Computed values

Al1 Cu2 Ga1 O4 (space group Imm2)
functional: DFT-PBEsol
remark: doubtful: two programs disagree under PBEsol
directional harmonic mean hole mass ⟨1/mh*⟩⁻¹: 2.208 m0

B2 Ba2 O6 Sr1 (space group C2/m)
functional: N12
remark: doubtful
directional harmonic mean hole mass ⟨1/mh*⟩⁻¹: 2.000 m0

Ca1 I3 Tl1 (space group P21/m), 2D sheet, 3 layers
functional: r²SCAN+rVV10
directional harmonic mean hole mass ⟨1/mh*⟩⁻¹: 1.461 m0

Cs1 Sb1 Sr1 (space group P4/nmm)
functional: r²SCAN+D4
directional harmonic mean hole mass ⟨1/mh*⟩⁻¹: 1.091 m0

Gd1 I1 S1 (space group Pmmn), 2D sheet, 1 layer
functional: HSE06+D3(BJ)
directional harmonic mean hole mass ⟨1/mh*⟩⁻¹: 0.441 m0
highest spin moment of any atom: 7.017 μ_B

Cu1 K2 P2 Rb3 (space group R-3m)
functional: GAM
remark: doubtful
directional harmonic mean hole mass ⟨1/mh*⟩⁻¹: 1.549 m0

Hf1 Mo1 O4 (space group I41/amd)
functional: r²SCAN+D3(BJ)-ATM
directional harmonic mean hole mass ⟨1/mh*⟩⁻¹: 2.046 m0
highest spin moment of any atom: 1.443 μ_B

Ag1 Cu1 F6 (space group R-3)
functional: r²SCAN+rVV10
remark: doubtful
directional harmonic mean hole mass ⟨1/mh*⟩⁻¹: 1.360 m0

Bi1 Br1 Se1 (space group P3m1), 2D sheet, 4 layers
functional: rVV10
directional harmonic mean hole mass ⟨1/mh*⟩⁻¹: 1.475 m0

rhombohedral BaTiO3
functional: DFT-HSE06
remark: doubtful
directional harmonic mean hole mass ⟨1/mh*⟩⁻¹: 1.746 m0

Te5S (space group P1)
functional: r²SCAN+D3(BJ)
remark: doubtful
directional harmonic mean hole mass ⟨1/mh*⟩⁻¹: 0.218 m0

As1 Co1 O4 (space group C2/m)
functional: rVV10
remark: doubtful
directional harmonic mean hole mass ⟨1/mh*⟩⁻¹: 3.708 m0

Ba1 Bi1 F1 S2 (space group P4/nmm)
functional: vdW-DF3-opt1
directional harmonic mean hole mass ⟨1/mh*⟩⁻¹: 0.322 m0

Al2 S2 Se1 (space group C2/m)
functional: r²SCAN+D3(BJ)
directional harmonic mean hole mass ⟨1/mh*⟩⁻¹: 0.656 m0

ZnGeO3 ilmenite
functional: DFT-PBEsol
directional harmonic mean hole mass ⟨1/mh*⟩⁻¹: 2.107 m0
VRH shear modulus G: 56.16 GPa
E_VRH: 153.1 GPa
C11: 356.4 GPa
C12: 161.0 GPa
C13: 101.6 GPa

P1 Sb1 Sn1 Zn1 (space group Cc)
functional: DFT-r2SCAN
directional harmonic mean hole mass ⟨1/mh*⟩⁻¹: 0.098 m0

As2 Br1 Cl1 Sr4 (space group P2/m)
functional: GLLB-SC
directional harmonic mean hole mass ⟨1/mh*⟩⁻¹: 0.844 m0

Br2 Cl1 In2 K1 (space group I4/mmm)
functional: DFT-r2SCAN
directional harmonic mean hole mass ⟨1/mh*⟩⁻¹: 0.383 m0

Al3 Au4 Ti4 Tl1 (space group P-43m)
functional: DFT-r2SCAN
remark: doubtful
directional harmonic mean hole mass ⟨1/mh*⟩⁻¹: 0.902 m0

MgGeO3 ilmenite
functional: WC
directional harmonic mean hole mass ⟨1/mh*⟩⁻¹: 1.960 m0

Mg5SSe4 (space group I-4)
functional: PBEsol+D3(BJ)
directional harmonic mean hole mass ⟨1/mh*⟩⁻¹: 0.542 m0

As2 Au3 Cs1 Rb2 (space group R-3m)
functional: DFT-r2SCAN
directional harmonic mean hole mass ⟨1/mh*⟩⁻¹: 0.621 m0
VRH shear modulus G: 9.41 GPa
E_VRH: 24.74 GPa
C11: 31.56 GPa
C12: 11.71 GPa
C13: 18.55 GPa

Au2 P1 Rb1 Se4 (space group I222)
functional: DFT-r2SCAN
directional harmonic mean hole mass ⟨1/mh*⟩⁻¹: 0.630 m0

Al3 Ga1 Ge2 O10 (space group Cm)
functional: DFT-PBEsol
remark: doubtful
directional harmonic mean hole mass ⟨1/mh*⟩⁻¹: 3.340 m0